DFT results

## O₄PtSi₂ (P2₁/c)
r²SCAN+rVV10 results
effective mass of electrons: 0.67 m_0

## C₁₀H₁₀O₄Se₂ (P-1), keeping the C₁₀H₁₀O₄S₂ lattice
rVV10 results
remark: doubtful: the cell isn't fully relaxed
effective mass of electrons: 2.38 m_0

## Tl2GeSe3 (P-1), +1.5% biaxial strain in the (001) plane, other dimensions held
hybrid DFT (HSE06) results
remark: doubtful
effective mass of electrons: 0.44 m_0

## Au₂CdS₃SeSi (Cm)
WC results
effective mass of electrons: 0.43 m_0

## SSeW, sheet
DFT (PBEsol) results
remark: doubtful
effective mass of electrons: 0.62 m_0

## AlGa₃N₄ (Amm2)
DFT (r2SCAN) results
effective mass of electrons: 0.23 m_0

## C₆H₁₂ (P2₁/c), under an applied pressure of 1 GPa
rVV10 results
effective mass of electrons: 1.63 m_0

## CdN₆ (P2₁/c)
r²SCAN+D3(BJ) results
effective mass of electrons: 4.06 m_0

## AlAsIn₂O₆ (R3)
r²SCAN-L results
effective mass of electrons: 1.40 m_0

## Ca₄NaO₁₂Ta₃ (Im-3m)
vdW-DF2 results
effective mass of electrons: 0.73 m_0

## Au₂Ba₂LuTe₆Y (C2/m)
HISS+SOC results
effective mass of electrons: 0.63 m_0

## monoclinic indium niobate, uniaxial [010] strain of +1%
DFT (r2SCAN) results
remark: doubtful
effective mass of electrons: 1.16 m_0

## As₄C₂O₄Se₃ (C2/c)
r²SCAN+D4 results
effective mass of electrons: 1.42 m_0

## zinc silicate-V (Imma), biaxial ε∥ = -2.4%, (100) plane
DFT (PBEsol) results
effective mass of electrons: 0.31 m_0

## Br₂Cl₄KMgSb (C2)
r²SCAN+rVV10 results
remark: doubtful
effective mass of electrons: 1.06 m_0

## Ag₂Cl₆NaSc (R3), under an applied pressure of 1.5 GPa
optPBE-vdW results
remark: doubtful
effective mass of electrons: 2.35 m_0